First-principles data

compound & space group & system & theory & volume per atom [Å³/atom] \\
\hline
hexagonal Hf-Ti-Al compound HfTiAl & P6_3/mmc & - & DFT-PBEsol & 17.8 \\
tetragonal Cs2ZnSnTe4 (cesium zinc tin telluride) & I-42m & - & r2SCAN+rVV10 & 37.5 \\
Bi3InS6 & P21/m & no spin & r2SCAN+rVV10 & 25.4 \\
orthorhombic Cu2SiTe2Se & Cmc2_1 & - & r2SCAN+rVV10 & 23.8 \\
monoclinic FeNbTe3 (iron niobium telluride) & P2_1/m & - & r2SCAN+rVV10 & 26.8 \\
cubic PbMg2O4 (lead magnesium oxide) & Fd-3m & - & DFT-r2SCAN & 11.9 \\
rhombohedral Hf-Zr-Co compound Hf2ZrCo9 & R-3m & - & DFT-r2SCAN & 13.2 \\
Sr(N3)2 & Fddd & - & r2SCAN+rVV10 & 14.6 \\
rhombohedral Fe-Al compound Fe3Al13 & R3c & - & DFT-r2SCAN & 14.3 \\
tetragonal Ga2SiSe & I-42d & - & DFT-HSE06 & 23.4 \\
GaSiP & R3m & - & DFT-r2SCAN & 20.2 \\
tetragonal BeMgGe2As4 & I-4 & - & DFT-HSE06 & 22.2 \\
tetragonal KBaBi2O6 (potassium barium bismuth oxide) & I-42m & - & DFT-r2SCAN & 15.6 \\
hexagonal Zr5Sn3P (zirconium tin phosphide) & P6_3/mcm & - & DFT-r2SCAN & 21.2 \\
Sc6C2O3 & C2/m & - & DFT-r2SCAN & 12.9 \\
monoclinic CaSi7N10 & Pc & - & r2SCAN+rVV10 & 11.8 \\
K2MoF5 & C2/c & - & r2SCAN+U & 17.6 \\
cubic Ho-Ru-Ga compound HoRuGa3 & Pm-3m & - & DFT-r2SCAN & 17.1 \\
cubic Ca-Sn compound Ca3Sn & Pm-3m & - & DFT-r2SCAN & 31.2 \\
tetragonal NdNi2Sb2 (neodymium nickel antimonide) & P4/nmm & - & DFT-r2SCAN & 19.8 \\
cubic Ca6MnO8 (calcium manganese oxide) & Fm-3m & - & DFT-r2SCAN & 13.7 \\
tetragonal Ni-Ga compound NiGa5 & I4/mcm & - & DFT-PBEsol & 15.6 \\
cubic Sc-Bi compound Sc4Bi3 & I-43d & - & r2SCAN+rVV10 & 25.0 \\
orthorhombic Ca-Ni-In compound Ca4Ni3In16 & Pmm2 & - & DFT-r2SCAN & 23.3 \\
rhombohedral Ga2SrSb2O7 & R32 & - & DFT-r2SCAN & 16.9 \\
tetragonal BiZr2O2 (bismuth zirconium oxide) & I4/mmm & - & DFT-r2SCAN & 16.3 \\
monoclinic Ca2RhIrO6 (calcium rhodium iridium oxide) & C2/m & - & DFT-r2SCAN & 11.2 \\
orthorhombic WSbAsO6 & Amm2 & - & DFT-HSE06 & 14.1 \\
K3AsSe4 & Pnma & - & DFT-HSE06 & 33.2 \\
CaIr2GaSi & I4mm & - & DFT-r2SCAN & 17.4 \\
LaNbSi & P4/nmm & - & rev-vdW-DF2 & 22.6 \\
tetragonal Tl2VF4 (thallium vanadium fluoride) & I4/mmm & - & DFT-r2SCAN & 17.1 \\